{"formula": "amorphous HfO2 with 6.7 OH/nm²", "case": "reaction ZnEt2 → ZnEt* + Et* (ZnEt2 = diethylzinc), 1.19 nm² cell, gas at 10 Pa", "xc": "transition-state theory on ωB97M-V//r²SCAN+rVV10", "remark": "r2SCAN+rVV10 missed its lab check on sticking probabilities; one patch of a glass that a learned potential made; the product can fall back, so it assumes a further step that takes 1 s; with estimated vibrations", "log10 of the net rate per site in s⁻¹, ignoring competing reactions (150 °C)": -5.1, "log10 of the net rate per site in s⁻¹, ignoring competing reactions (250 °C)": -6.9, "log10 of the net rate per site in s⁻¹, ignoring competing reactions (350 °C)": -8.0, "log10 of the net rate per site in s⁻¹, ignoring competing reactions (450 °C)": -8.9}